According to vdW-DF-cx, TiVRuSn (space group F-43m, No. 216) has an electronic density of states near the Fermi level (within about 0.2 eV) of 0.291 states/eV per atom, a Fermi-surface average of v_F of 2.270 10⁵ m/s, a spin polarization near E_F of -45.20 % and a largest on-site spin moment of 2.212 μB.

At the PET-MAD-S 1.6 (machine-learned potential) level, BaZn2Al5 (space group Immm, No. 71) shows a bulk modulus B of 63 GPa.

According to revTPSS, the (100) surface of stishovite (SiO2) (space group P42/mnm) (6.3 Å film) has an ionization energy of 8.76 eV. Experimentally, SiO2 (amorphous) has an ionisation energy of 9.4 eV.

At the MACE-MPA-0 (machine-learned potential) level, an As atom occupying a Sb lattice site in CdInSbTe (space group R3m, No. 160) (site fraction 1/7) shows a substitution energy E_sub of -0.18 eV.

At the r2SCAN meta-GGA level, a (10-11) film of Fr2BiF6 (about 8 Å thick (on the ordered crystal's own axes), with Br for the outermost F) shows a theoretical E_g of 0.00 eV.

At the PBEsol+DMFT level, a neutral Cr-on-As antisite in Cr3As (space group Pm-3n) (32-atom cell) shows a maximum dynamically screened moment of a d shell in the paramagnetic state of 0.496 μB and a largest instantaneous d-electron local moment of 2.046 μB.

At the HSE06 hybrid DFT level, USi3 (space group Pm-3m, No. 221) shows an electronic density of states near the Fermi level (within about 0.2 eV) of 0.496 states/eV per atom and a Fermi-surface average of v_F of 5.806 10⁵ m/s.

At the DFT-LDA level, the (10-10) surface of Ti2Co3Ge (space group P63/mmc) (8.3 Å film) shows a vacuum work function of 4.12 eV.

According to M05, a Co atom occupying a Cu lattice site in 3R-YCuO2 (site fraction 1/7) has a theoretical maximum bandgap in the neighbourhood of the Fermi energy of 3.556 eV, a theoretical energy separation between the highest filled and lowest empty states of 3.556 eV, a net μ_spin per cell of 2 μB and a largest on-site spin moment of 2.094 μB. In experiments on undoped YCuO2 (phase not stated), the optical gap is 3.5 eV.

According to r2SCAN meta-GGA, CaSiN2 (space group I-42d, No. 122) has an electron effective mass m* of 1.34 m_0.

According to DFT-LDA, ScNbFeSiGe (space group Cm, No. 8) has an electronic density of states near the Fermi level (within about 0.4 eV) of 0.759 states/eV per atom.

At the DFT (PBEsol) level, a neutral O vacancy defect (next to 2 Nb) in LiBa3Nb2O9 (space group P-3m1, No. 164) (calculated in a cell of 45 atoms) shows an electronic density of states near the Fermi level (within about 0.4 eV) of 0.514 states/eV per atom.

According to MACE-MPA-0 (machine-learned potential), Ga2Al3O8 (space group C2/m, No. 12) has a formation enthalpy of -2.54 eV atom⁻¹.

According to DFT (PBEsol), HfNb11 (space group Cmmm) has a volume per atom of 17.8 Å³ per atom.

At the MACE-MPA-0 (machine-learned potential) level, K4Au4SeS7 (space group Imm2) shows a volume per atom of 27.3 Å³ per atom.

According to DFT (PBEsol), the (010) surface of AuBi (space group Fddd) (9.1 Å film) has a vacuum work function of 4.41 eV.

At the r2SCAN meta-GGA level, the (11-20) surface plane of YbAl2Si2 (space group P-3m1, No. 164) (8.3 Å slab) shows a mean NN distance of 2.557 Å, a slab thickness between the outermost nuclei of 6.524 Å and a minimum distance between any two atoms of 2.444 Å.

At the r2SCAN+SOC level, the (010) surface plane of ZnSnPSb (space group Cc, No. 9) (8.4 Å slab) (remark: doubtful: it includes the strain energy of another functional's geometry) shows a surface energy σ of 0.61 J m-2.

According to optPBE-vdW, Mg2NiCu (space group Fm-3m) has an elastic tensor component C44 of 61.66 GPa and a ν_VRH of 0.305.

According to r2SCAN meta-GGA, ordered PbSnS1.5Se0.5 (space group P4mm, No. 99) (remark: doubtful: the gap is so narrow that the bands may be inverted) has an electron effective mass m* of 0.23 m_0.

According to r2SCAN meta-GGA, a neutral Sn antisite on the Sr site in Sr2Ni4SnSb3 (space group P-4m2, No. 115) (30-site supercell, all Δμ = 0 relative to the elemental phases) has a formation energy of 2.92 eV.

At the DFT (PBEsol) level, an Ag atom occupying a Pb lattice site in pyrite-type PbO2 (space group Pa-3, No. 205) (site fraction 1/8) (remark: doubtful) shows a substitution energy E_sub of 3.98 eV.

At the SevenNet-0 (machine-learned potential) level, ordered Cd0.8Zn0.2Se0.1S0.7Te0.2 (space group C2, No. 5) shows a Hill-averaged shear modulus G_H of 13.83 GPa, an E_Hill of 37.89 GPa, a maximum zone-centre vibrational frequency of the computational cell of 262.4 cm-1, a Cd4ZnS4Te–Cd4ZnSe4Te mixing energy (Imm2 endmembers as reference) of 0.673 meV atom⁻¹, a ν_VRH of 0.370 and a polycrystalline longitudinal sound velocity of 3.702 km s⁻¹.

According to HSE06 hybrid DFT, In8Bi7P (space group Imm2, No. 44) has a theoretical E_g of 0.00 eV.

According to HISS, K2HgTe2 (space group C2/m, No. 12) has an electron effective mass m* of 0.32 m_0.

At the DFT (PBEsol) level, a Sr atom occupying a K lattice site in KTe3O6F (space group R-3, No. 148) (site fraction 1/4) shows a substitution energy E_sub of -0.76 eV.

At the r2SCAN meta-GGA level, BaPt4Al6 (space group P-6m2) shows an a of 7.346 Å and a unit cell dimension c of 4.130 Å.

According to r2SCAN+SOC, the (0001) surface plane of MgSnP (space group R-3m, No. 166) (9.1 Å slab) has a surface energy σ of 0.34 J m-2.

According to r2SCAN+rVV10, the (001) surface plane of Nb2O2F3 (space group C2/c, No. 15) (10.7 Å slab) has a conduction band minimum below the vacuum level of 3.70 eV.

At the DFT (PBEsol) level, the (110) surface plane of MoRh3Zn2 (space group P4/mmm, No. 123) (8.0 Å slab) shows a theoretical E_g of 0.00 eV.

According to r2SCAN+rVV10, a neutral Cs vacancy in Cs2BaSn2Te4 (space group C2/m) (27-atom cell, from the pure elements) has a formation energy of 2.93 eV.

At the r2SCAN meta-GGA level, a neutral Zn vacancy defect (site 1 of 2) in ordered Cd0.6Zn0.4S0.2Se0.8 (space group Cm, No. 8) (calculated in a cell of 30 atoms) (remark: doubtful: the moment doesn't fit the electron count, so bands are partly filled on this k-mesh) shows a net μ_spin per cell of 1.006 μB and a largest on-site spin moment of 0.163 μB.